DFT results

PET-MAD-S 1.6 (machine-learned potential) gives the (010) face of Ca4AuSnN2 (space group Amm2) (8.7 Å film) an E_surf of 1.09 J/m².
r2SCAN gives the (110) face of Hf2ZnSi (space group P21/m) (8.9 Å film) an E_surf of 2.50 J/m².
MACE-MPA-0 (machine-learned potential) gives the (100) face of NbNi2 (space group Cmcm) (7.8 Å film) an E_surf of 2.33 J/m².
HSE06 predicts that the (101) surface of Pd3CuIn2 (space group P4/mmm) (9.2 Å film) (remark: doubtful: it includes the strain energy of another functional's geometry) has an E_surf of 1.38 J/m².
HSE12s gives the (100) face of orthorhombic LuFeO3 (5.5 Å film) (remark: doubtful: it includes the strain energy of another functional's geometry) an E_surf of 1.38 J/m².
PBEsol predicts that the (11-20) surface of BaMgBiH (space group P3m1) (9.6 Å film) has an E_surf of 0.62 J/m².
r2SCAN+rVV10 predicts that the (11-20) face of Pb2SnS2Se (space group P-3m1) (8.4 Å film) (remark: doubtful: it includes the strain energy of another functional's geometry) has an E_surf of 0.36 J/m².
HSE06 gives the (11-20) surface of MgTi2C (space group R3m) (4.6 Å film) (remark: doubtful: it includes the strain energy of another functional's geometry) an E_surf of 2.20 J/m².